Calculated properties

Crystal, Functional, Remark, Result
Fd-3m Si(111) on C2/c MgGeO3(11-1), r2SCAN+rVV10, -, work of interfacial separation 1.90 J m⁻²; dipole-induced potential shift at the interface 0.24 eV
W(111) [Pm-3n] on top of rhombohedral KTbS2(0001), r2SCAN+rVV10, this method failed a lab check: work of separation, work of interfacial separation 0.36 J m⁻²
hexagonal AuSn(10-11) on top of orthorhombic AuSn4(010), r2SCAN+rVV10, the work of separation and contact potential missed their lab checks, work of interfacial separation 1.16 J m⁻²; work function of AuSn minus that of AuSn4 -0.01 eV
cubic ZnS(110) on top of tetragonal BaAu2O4(112), r2SCAN+rVV10, -, work of interfacial separation 1.52 J m⁻²; dipole-induced potential shift at the interface 0.27 eV
P21/m V2O5(001) on Fd-3m C(110), r2SCAN+rVV10, -, work of interfacial separation 1.07 J m⁻²; dipole-induced potential shift at the interface 1.92 eV
rhombohedral Pt3Te4(0001) on top of hexagonal Zr5Al3C(0001), r2SCAN+rVV10, -, work of interfacial separation 1.78 J m⁻²; work function of Pt3Te4 minus that of Zr5Al3C 1.62 eV
Tl(0001) coating on TiO2(110) (rutile structure), r2SCAN+rVV10, this method failed a lab check: a work of adhesion's change between two substrates, work of separation (WoS) 0.62 J m⁻²; interfacial work of adhesion (bounded above by 2γ of the metal) 0.62 J m⁻²; Young contact angle θY 71 degrees
I-42d SiO2(100) on Pnma SrV2O6(001), r2SCAN+rVV10, -, work of interfacial separation 0.91 J m⁻²; dipole-induced potential shift at the interface 0.63 eV
orthorhombic PdF4(010) on top of tetragonal Si3Ge(210) [diamond structure (310)], r2SCAN+rVV10, -, work of interfacial separation 5.46 J m⁻²; dipole-induced potential shift at the interface 4.82 eV
cubic Cu(100) on top of tetragonal NbAs(001), r2SCAN+rVV10, the work of separation and contact potential missed their lab checks, work of interfacial separation 2.51 J m⁻²; minimum distance across the interface d_min 2.47 Å; work function of Cu minus that of NbAs 0.21 eV
cubic ZnAl2O4(111) on top of hexagonal MoSe2(0001), r2SCAN+rVV10, -, work of interfacial separation 0.37 J m⁻²
Pm-3m YbPd(111) on P-3m1 SrMg2Sb2(0001), r2SCAN+rVV10, this method failed a lab check: work of separation, work of interfacial separation 1.72 J m⁻²
R-3c ScBO3(10-14) on P41212 SiO2(001), r2SCAN+rVV10, -, work of interfacial separation 1.35 J m⁻²
I41md NbP(001) on P63/mmc RhTe(10-10), r2SCAN+rVV10, the work of separation and contact potential missed their lab checks, work of interfacial separation 1.13 J m⁻²; work function of NbP minus that of RhTe -0.22 eV
Ir(001) coating on TiO2(110) (rutile structure), r2SCAN+rVV10, this method failed a lab check: a work of adhesion's change between two substrates, work of separation (WoS) 1.13 J m⁻²; interfacial work of adhesion (bounded above by 2γ of the metal) 1.13 J m⁻²; Young contact angle θY 133 degrees
tetragonal MnPt(001) on top of tetragonal TiAlN2(001) [rock salt (100)], r2SCAN+rVV10, -, work of interfacial separation 3.58 J m⁻²; work function of MnPt minus that of TiAlN2 3.59 eV